DFT results

Sc8V7WO32 [P1] by r2SCAN => mean atomic volume 10 Å³/atom